Computed values

the reaction CH2C(CH)O* → CHC(CH)O* + H* on Ru(10-15) | optB88-vdW//rev-vdW-DF2 (remark: the same calculation in rev-vdW-DF2 missed its lab check) | activation barrier from the adsorbed reactant 0.78 eV